r2SCAN+U gives monoclinic ZnNiGe₂O₆ (No. 15) a mean atomic volume of 11.0 Å³ per atom.
r2SCAN meta-GGA gives monoclinic Zr₅N (No. 15) (NSP calculation) a mean atomic volume of 20.1 Å³ per atom.
HSEsol predicts that HgIn4Se3 (Pmn21) has a mean atomic volume of 31.8 Å³ per atom.
r2SCAN meta-GGA predicts that AlIrO4 (Cmmm) has a mean atomic volume of 9.8 Å³ per atom.